First-principles data

Formula & Space group & System & Method & Electron work function [eV] \\
\hline
rhombohedral MnNi3 intermetallic & R-3m, #166 & (0001) facet, 4.0 Å thick & DFT-PBEsol & 4.9 \\